Computed values

Crystal  Symmetry  System  Theory  Remark  Result
La2ScO2  I4/mmm  -  MACE-MPA-0 (machine-learned potential)  doubtful: it relaxed to a cell whose proportions differ from the given one's by over 8%  lowest q = 0 optical phonon frequency ν_opt (minus sign if imaginary) 44.24 cm⁻¹
MnFe3PdPt5  Pmm2  -  r2SCAN  not the ground state  longitudinal sound speed in the polycrystalline material 4.516 km s⁻¹; polycrystalline shear wave velocity 2.240 km s⁻¹; Debye temperature from elastic constants 307.3 K
RuZn7  Fm-3m  -1% [001] uniaxial strain  r2SCAN  -  crystal density 8.450 g cm⁻³; average distance from each atom to its closest neighbor 2.681 angstrom; distance from ruthenium to the closest atom in its first coordination shell 2.681 angstrom; maximum first-shell bond length around ruthenium 2.700 angstrom; mean transverse normal strain 0.382 %
fct CoPt  -  biaxial ε∥ = -2.25%, (001) plane  PET-OMat-S (machine-learned potential)  -  energy relative to the unstrained structure 13.25 meV per atom; half-trace of the in-plane stress tensor (compression negative) -6.684 GPa
Ga8P7Sb  I-42m  +0.8% biaxial strain in the (001) plane  r2SCAN  -  hole conductivity effective mass (directional harmonic mean) 0.207 m₀; energy relative to the unstrained structure 1.174 meV per atom; half-trace of the in-plane stress tensor (compression negative) 1.116 GPa
Cs2Li4MoO6  P-3m1  -  HSE06  -  calculated energy band gap 3.8 eV
W3Se2Te4  P3m1  +0.8% uniaxial strain along [1-100]  SCAN  -  calculated Eg^dir 0.317 eV
Fe4PtNi  P6/mmm  biaxial ε∥ = +1%, (0001) plane  PBEsol  -  cell length a 4.050 angstrom; unit cell dimension c 4.907 angstrom; crystal density 11.37 g cm⁻³; average distance from each atom to its closest neighbor 2.377 angstrom; distance from platinum to the closest atom in its first coordination shell 2.454 angstrom; maximum first-shell bond length around platinum 2.656 angstrom
SrCd5  F-43m  -  r2SCAN  -  lowest q = 0 optical phonon frequency ν_opt (minus sign if imaginary) 41.21 cm⁻¹
Sr2TeSeV4O16  C2/m  at 4.5 GPa  r2SCAN  -  calculated Eg^dir 1.464 eV
HfSnPtSe6  P3m1  -  GW (G₀W₀@r2SCAN)  -  calculated energy band gap 0.7 eV
Pb4SSe2Te  F222  -  r2SCAN  doubtful  effective mass of electrons 0.17 m₀
Mn2Co3NiAu2N  Fmm2  biaxial ε∥ = -0.75%, (001) plane  HSEsol  -  maximum local spin moment 3.634 μ_B
NbPd  P4/nmm  -  rev-vdW-DF2  -  near-Fermi-level density of states (DOS, window half-width ≈ 0.2 eV) 0.837 states/eV per atom; average vF 3.481 10⁵ m/s
Co4Mn3Fe  Im-3m  -  MEAM (force field)  -  mean atomic volume 11 Å³ per atom
GdMnRuPb2  I-4m2  -  PBEsol+DMFT  4f levels left out  calculated energy band gap 0.0 eV